{"compound": "Y₂SeH₄", "space_group": "No. 166", "method": "HSE", "electron effective mass [m_e]": 0.51}
{"compound": "PdBaO₃", "space_group": "No. 194", "method": "OFR2", "electron effective mass [m_e]": 0.99}